Calculations on cleavage through a sheet of Ge on Si sites in the (111) plane of cobalt disilicide in Fm-3m, no. 225 (C1 fluorite type, Ge density 2.05 nm⁻² (1/4 planar primitive cells), cell kept neutral, split between atomic planes 1.53 Å apart, Si as the outermost layer on each side) with PBEsol on rescaled r²SCAN geometries (remark: not checked against measurements) yield a rigid ΔW_sep per Ge atom (doped minus pure crystal) of -0.72 eV, a critical stress σc for rigid cleavage, estimated at the r²SCAN peak-stress opening of 27.0 GPa and a peak traction change Δσ_max/σ_max,0 relative to the pure crystal (estimated at the r²SCAN peak opening) of -7.3 %.